| Compound | Case | Method | Remark | Result |
|---|---|---|---|---|
| clean Pt(100) | recoil ejection of Pt from the surface, kick along the outward normal to the Pt atom, which has 8 Pt-Pt bonds to the surface and is outermost, 1.23 nm² cell at 0 K | r²SCAN molecular dynamics | this method missed its lab check on differences between elements' cohesive energies | threshold recoil energy 7.11 eV; ratio of the threshold recoil energy to the frozen-atom removal energy 1.08 |
| a-SiO2 surface, OH coverage 4.1 nm⁻² | reaction O-H* + O-Co(iPr-amd)* → (O)2Co* + HiPr-amd (later ligand exchange; following O-H* + Co(iPr-amd)2 → O-Co(iPr-amd)* + HiPr-amd; the grafted Co is bonded to one O of the surface; iPr-amd = N,N'-diisopropylacetamidinato), 1.45 nm² cell | r²SCAN+rVV10 | one patch of a glass that a learned potential made; the reference surface isn't in its lowest form | Bader charge of the reacting O atom at the transition state -1.50 e; Bader charge of the reacting H atom at the transition state 0.63 e; Bader charge of the reacting Co atom at the transition state 1.25 e |
| slab model of the antipolar orthorhombic Pbca Hf0.5Zr0.5O2 (100) surface (free-standing, 6 cation layers) | indexed on a 10.0 × 5.2 × 5.1 Å cell, Hf and Zr in alternate planes, with 2 HF taken up on each face per 27 Å² cell | one-shot HSE06 on r²SCAN+rVV10 orbitals and geometries | not checked against measurements; sensitive to the arrangement of H; the k-mesh can miss a band edge | electron affinity (from the bulk band edge, mean of both faces) 3.10 eV |
| alpha-quartz germanium dioxide | N on the O site neighboring Al on the Ge site, in its lowest form at each charge | r²SCAN | the pair may not be bound; not checked against measurements | relaxation volume (charge -1, Fermi level at the valence band top) 4.8 Å³; relaxation volume (charge -1, Fermi level at the conduction band bottom) -1.9 Å³ |